At the LDA level, Sc6TiAlN8 (Fm-3m) (remark: doubtful: it includes the strain energy of another functional's geometry) shows an energy of mixing ΔE_mix (reference states: Sc3AlN4 and Sc3TiN4, both in space group Pm-3m) of 10.77 meV/atom.